{"compound": "Ba3Cd2Sb2Te2", "space_group": "P-3m1", "method": "r²SCAN+rVV10", "atomic volume [Å^3/atom]": 37.1}